GGA-PBEsol run on Be2Ge5N8 (P21/m, No. 11) finished: net magnetic moment μ = 0.00 μ_B/atom
r²SCAN+U run on FeI3O9 (P63, No. 173) finished: net magnetic moment μ = 0.00 μ_B/atom
HSE run on VO (P63/mmc, No. 194) finished: net magnetic moment μ = 0.00 μ_B/atom
r²SCAN+U run on FeSmO3 (R3c, No. 161) (remark: 4f moments left out) finished: net magnetic moment μ = 0.00 μ_B/atom [measured: FeSmO3 (orthoferrite, Pnma): saturation moment per atom 0.0082 μB (in a saturating field, weak ferromagnetic moment of canted antiferromagnet)]
r²SCAN+rVV10 run on RuMg2LiH7 (P63/mmc, No. 194) finished: net magnetic moment μ = 0.00 μ_B/atom
r²SCAN run on La3BeTiTe3S4 (P63) finished: net magnetic moment μ = 0.00 μ_B/atom
r²SCAN+rVV10 run on CdPdO3 (R-3) finished: net magnetic moment μ = 0.00 μ_B/atom
r²SCAN+rVV10 run on Cs2NaCdBiTe (Pmc21) finished: net magnetic moment μ = 0.00 μ_B/atom
r²SCAN run on Sc2Ti3N4 (Immm) finished: net magnetic moment μ = 0.00 μ_B/atom
r²SCAN run on IrNb6Li (Pm-3, No. 200) finished: net magnetic moment μ = 0.00 μ_B/atom
r²SCAN run on Au6Ni (R-3m, No. 166) finished: net magnetic moment μ = 0.07 μ_B/atom
r²SCAN run on BaZnO2 (P3121) finished: net magnetic moment μ = 0.00 μ_B/atom